Calculated properties

HSE06 hybrid DFT run on Sr2Bi2O5 in Pnma, Sb incorporated on the Bi sublattice (site 1 of 2), 1 out of 8 finished: lattice constant a = 14.55 Å, lattice constant b = 6.155 Å, lattice constant c = 7.672 Å, mean distance from the doped site to its 3 nearest neighbours = 1.944 Å, change in volume per atom = -0.359 %
WC run on Y3VO7 in C2221, neutral Y vacancy (6-fold site), 44-atom cell (remark: doubtful) finished: computed widest gap near the Fermi level = 1.154 eV
r2SCAN meta-GGA run on LaAt3, Br substituting for At (2-fold site) in a sheet, 1 in 24 finished: ionization potential = 5.78 eV
DFT (PBEsol) run on Ta3MnRu2 in P4/mmm finished: volume = 15.0 Å³ per atom
DFT (PBEsol) run on Nb2Co2SiGe in P-4m2 finished: bulk modulus = 204 GPa
r2SCAN+rVV10 run on CoTi2Ge2 in P4/mbm, (100) slab, film 9.1 angstroms in thickness finished: work function = 4.08 eV
HSE06 hybrid DFT run on Rh5InAl4 in P4/mmm, Zn incorporated on the Al sublattice (site 1 of 2), 1 out of 16 finished: density of states within about 0.4 eV of the Fermi level = 0.190 states/eV per atom
r2SCAN meta-GGA run on Mg3Rh2PdIn3 in P-62m finished: lattice constant a = 7.592 Å, lattice constant c = 3.189 Å
HSE06 hybrid DFT run on Ni5GaAs in P4/mmm finished: density of states within about 0.4 eV of the Fermi level = 0.154 states/eV per atom
DFT (PBEsol) run on Y5RhPd4 in P4/mmm, (101) surface, 13.5 Å film finished: work function = 3.53 eV
PBEsol+D3 run on SnSSe in P63mc, Sb incorporated on the S sublattice, 1 out of 8 finished: computed gap between filled and empty levels = 0.000 eV
r2SCAN meta-GGA run on Pd2B in Pnnm, (010) slab, film 12.7 angstroms in thickness finished: surface energy = 1.71 J/m²
BEEF-vdW run on Au3Ag2In2 in C2/m, (100) surface, 11.8 Å film (remark: doubtful: it includes the strain energy of another functional's geometry) finished: surface energy = 0.53 J/m²
r2SCAN+D3(BJ) run on HfTiS2Se2 in P2/m finished: lattice constant a = 5.973 Å, lattice constant b = 3.579 Å, lattice constant c = 6.195 Å
r2SCAN+rVV10 run on τ-MnAl, Bi incorporated on the Mn sublattice, 1 out of 16 finished: substitution energy = 3.47 eV
r2SCAN meta-GGA run on MnFe2Ge in F-43m (remark: doubtful) finished: volume = 12.6 Å³ per atom
DFT-LDA run on InAlS2 in Pnma, neutral vacancy on the Al sublattice, relative to the pure elements, supercell of 32 atoms (remark: doubtful) finished: formation energy = 1.94 eV
HSE06 hybrid DFT run on Cs2TiBr5I in I4mm, (100) slab, film 15.3 angstroms in thickness finished: ionization potential = 6.75 eV
PET-MAD-S 1.6 (machine-learned potential) run on BaMgCu2 in P63/mmc finished: bulk modulus = 40 GPa
SevenNet-0 (machine-learned potential) run on Sr2Pd3Ge in R-3m, neutral vacancy on the Sr sublattice, relative to the pure elements, supercell of 24 atoms finished: formation energy = 1.10 eV
HISS run on ZnAlAsS in R3m, (11-20) slab, film 9.8 angstroms in thickness finished: electron affinity = 3.70 eV
DFT (PBEsol) run on RbTiSe2, (001) surface slab, thickness t ≈ 8 Å (ordered-cell indices), Te substitution at the outermost Se sites finished: mean distance to the nearest neighbour = 2.703 Å, height between the outermost atoms = 7.274 Å, distance from a replaced site to the nearest atom of the rest of the film = 2.523 Å
HSE03 run on Au2AgZn, (110) film, about 10 Å thick (remark: doubtful) finished: work function = 4.48 eV
PBEsol+DMFT run on Sr2Mn2SnO8 in C2/m finished: largest lasting moment of a d shell in the paramagnet = 2.960 μB, largest instantaneous moment of a d shell = 3.155 μB